Calculated properties

formula	system	theory	remark	result
Ru(CO) on CsCl-type RuSi(110) terminated by both Ru and Si	-	rev-vdW-DF2	-	net Bader charge on the adsorbate -0.66 e; work function change on adsorption (one adsorbate per 0.97 nm²) 0.14 eV; highest harmonic wavenumber of the adsorbate 1921 cm-1
CCCC adsorbed on Si-terminated tetragonal MoSi2(112)	-	rev-vdW-DF2	-	net Bader charge on the adsorbate -4.23 e; work function change on adsorption (one adsorbate per 1.24 nm²) 0.05 eV; highest harmonic wavenumber of the adsorbate 1176 cm-1
CF2 on fully dehydroxylated α-quartz SiO2(0001), closed by siloxane bridges	coverage 0.70 per nm², intact	r²SCAN+rVV10	-	net Bader charge on the adsorbate 0.00 e; vacuum level shift on adsorption 0.01 eV
atomic F adsorbed on Ru(0001) precovered with 3.9 C per nm²	1.02 nm² cell	rev-vdW-DF2	the search may have missed a lower arrangement of the layer	net Bader charge on the adsorbate -0.62 e; work function change on adsorption 0.13 eV; highest harmonic wavenumber of the adsorbate 364 cm-1
cyclo[CH(SiCl)CHCHCHCH] adsorbed on Si/Ti-terminated C54-TiSi2(131) (axes a < b < c)	-	rev-vdW-DF2	some starts fell apart, so it may be short-lived	net Bader charge on the adsorbate -1.46 e; work function change on adsorption (one adsorbate per 1.11 nm²) -0.28 eV; highest harmonic wavenumber of the adsorbate 3116 cm-1
SiMe3Cl adsorbed on Si(100)-(2×1), with one H on each dimer atom	coverage 0.85 per nm², intact	r²SCAN+rVV10	-	net Bader charge on the adsorbate -0.01 e; vacuum level shift on adsorption -0.30 eV
H2 on C/Mo(321) at an C precoverage of 7.2 atoms/nm²	1.11 nm² cell	rev-vdW-DF2	the surface itself rearranges	net Bader charge on the adsorbate -0.09 e; work function change on adsorption -0.06 eV; highest harmonic wavenumber of the adsorbate 2946 cm-1
CH2COH_ads on nickel (111)	-	rev-vdW-DF2	-	net Bader charge on the adsorbate -0.29 e; work function change on adsorption (one adsorbate per 0.85 nm²) -0.36 eV; highest harmonic wavenumber of the adsorbate 3448 cm-1
adsorbed CNH on Ni–Si-terminated NiSi(010) (lattice constants ordered b < a < c)	-	rev-vdW-DF2	-	net Bader charge on the adsorbate -1.43 e; work function change on adsorption (one adsorbate per 1.16 nm²) -0.01 eV; highest harmonic wavenumber of the adsorbate 3226 cm-1
acetone adsorbed on bare W(110)	coverage 0.88 per nm², intact	r²SCAN+rVV10	-	net Bader charge on the adsorbate -0.99 e; work function change on adsorption -0.65 eV
Cp adsorbed on Rh(111) precovered with 9.9 O per nm²	1.01 nm² cell	rev-vdW-DF2	the search may have missed a lower arrangement of the layer	net Bader charge on the adsorbate 0.14 e; work function change on adsorption -1.14 eV; highest harmonic wavenumber of the adsorbate 3135 cm-1
Al(CH3)Cp adsorbed on Al/Rh-terminated RhAl(110)	-	rev-vdW-DF2	-	net Bader charge on the adsorbate 0.23 e; work function change on adsorption (one adsorbate per 1.01 nm²) -0.80 eV; highest harmonic wavenumber of the adsorbate 3092 cm-1
As(OEt)3 adsorbed on hydroxylated α-Al2O3(0001), with 15.3 bridging OH per nm²	coverage 0.73 per nm², intact	r²SCAN+rVV10	-	net Bader charge on the adsorbate 0.00 e; vacuum level shift on adsorption 0.04 eV
SiN_ads on iridium (111)	-	rev-vdW-DF2	-	net Bader charge on the adsorbate -0.12 e; work function change on adsorption (one adsorbate per 1.03 nm²) -0.21 eV; highest harmonic wavenumber of the adsorbate 618 cm-1
Al(CH3CH(CH2)CH3)3Br adsorbed on Al/Sc-terminated Al3Sc(111)	-	rev-vdW-DF2	-	net Bader charge on the adsorbate -0.95 e; work function change on adsorption (one adsorbate per 2.03 nm²) -0.19 eV; highest harmonic wavenumber of the adsorbate 3004 cm-1
atomic Cl adsorbed on bare α-MoO3(010)	coverage 0.77 per nm²	r²SCAN+rVV10	-	net Bader charge on the adsorbate -0.02 e; vacuum level shift on adsorption 0.05 eV; magnitude of the adsorbate's Hirshfeld spin moment 0.90 μB
H2O on AlN(10-10) with NH2 on all top Al sites and H on all top N sites, one per site	coverage 1.08 per nm², intact	r²SCAN+rVV10	-	net Bader charge on the adsorbate -0.07 e; vacuum level shift on adsorption 0.43 eV
atomic N adsorbed on amorphous HfO2 with 6.7 F per nm²	coverage 0.84 per nm²	r²SCAN+rVV10	one small patch, and a learned potential made the glass; the surface is metastable, as it has a lower form; a bond of the surface opens	net Bader charge on the adsorbate -0.50 e; vacuum level shift on adsorption 0.35 eV; magnitude of the adsorbate's Hirshfeld spin moment 0.62 μB
Hf(NMe2)4 adsorbed on fluorinated monoclinic ZrO2(-111), with 18.0 F per nm²	coverage 0.75 per nm², intact	r²SCAN+rVV10	the surface is metastable, as it has a lower form; a bond of the surface opens	net Bader charge on the adsorbate 0.51 e; vacuum level shift on adsorption -1.97 eV
SiHOC(CH3)(CHC(CH3)(O)) on CoSi(100), mixed Co/Si termination	-	rev-vdW-DF2	-	net Bader charge on the adsorbate -0.61 e; work function change on adsorption (one adsorbate per 1.17 nm²) -0.51 eV; highest harmonic wavenumber of the adsorbate 3068 cm-1
Si2Cl6 adsorbed on OH-terminated amorphous InGaZnO4 (6.9 OH nm⁻²)	coverage 0.86 per nm², intact	r²SCAN+rVV10	one small patch, and a learned potential made the glass; the surface is metastable, as it has a lower form; at best metastable, as a reacted form is lower in r2SCAN+rVV10; a bond of the surface opens	net Bader charge on the adsorbate 0.14 e; vacuum level shift on adsorption 0.67 eV
RuF3 adsorbed on Al-terminated RuAl(100) precovered with 7.4 C per nm²	1.07 nm² cell	rev-vdW-DF2	the surface itself rearranges; the layer rearranges into a lower form than its reference; the layer has a lower arrangement that the search missed; the search may have missed a lower arrangement of the layer	net Bader charge on the adsorbate -2.00 e; work function change on adsorption 0.17 eV; highest harmonic wavenumber of the adsorbate 477 cm-1
atomic Cl adsorbed on a free sheet of graphene	coverage 0.77 per nm²	r²SCAN+rVV10	-	net Bader charge on the adsorbate -0.49 e; work function change on adsorption 1.80 eV; magnitude of the adsorbate's Hirshfeld spin moment 0.43 μB
Cu(iPr-amd) adsorbed on Al-terminated θ-CuAl2(001) precovered with 6.6 CH3 per nm²	1.83 nm² cell, iPr-amd: N,N'-diisopropylacetamidinate	rev-vdW-DF2	the surface itself rearranges; the layer rearranges into a higher form than its reference, and a lower one may exist	net Bader charge on the adsorbate -1.07 e; work function change on adsorption -0.52 eV; highest harmonic wavenumber of the adsorbate 3150 cm-1
Ta(110) with adsorbed SF6 and no other surface species or termination layer	coverage 0.81 per nm², intact	r²SCAN+rVV10	at best metastable, as a reacted form is lower in r2SCAN+rVV10	net Bader charge on the adsorbate -0.08 e; work function change on adsorption -0.13 eV
OSiO adsorbed on the Si-terminated TaSi2(10-12) surface	-	rev-vdW-DF2	-	net Bader charge on the adsorbate -1.74 e; work function change on adsorption (one adsorbate per 1.53 nm²) -0.12 eV; highest harmonic wavenumber of the adsorbate 638 cm-1
CH3C(CH3)N adsorbed on Co(0001)	-	rev-vdW-DF2	-	net Bader charge on the adsorbate -0.56 e; work function change on adsorption (one adsorbate per 0.85 nm²) -0.92 eV; highest harmonic wavenumber of the adsorbate 3008 cm-1
TMA on the clean Cu(110) surface	coverage 0.93 per nm², intact	r²SCAN+rVV10	-	net Bader charge on the adsorbate 0.23 e; work function change on adsorption -0.52 eV
AlCl3 adsorbed on 4H-SiC(000-1), with one H on each top C atom	coverage 1.02 per nm², intact	r²SCAN+rVV10	-	net Bader charge on the adsorbate -0.01 e; vacuum level shift on adsorption 0.59 eV
W(OH) on tetragonal WSi2(112) with Si termination	-	rev-vdW-DF2	-	net Bader charge on the adsorbate 0.14 e; work function change on adsorption (one adsorbate per 1.24 nm²) -0.41 eV; highest harmonic wavenumber of the adsorbate 3742 cm-1
tricarbonyl(1,3-cyclohexadiene)ruthenium adsorbed on amorphous Si3N4 with 4.3 NH2 and 4.3 NH per nm²	coverage 0.86 per nm², intact	r²SCAN+rVV10	one small patch, and a learned potential made the glass; the surface is metastable, as it has a lower form	net Bader charge on the adsorbate -0.03 e; vacuum level shift on adsorption 0.60 eV
Si2Cl6/c-TaN(100), clean surface, distorted	coverage 0.65 per nm², intact	r²SCAN+rVV10	partly dissociated, with a bond stretched by over 18%; the thin slab distorts; the surface is metastable, as it has a lower form	net Bader charge on the adsorbate -1.20 e; work function change on adsorption 0.87 eV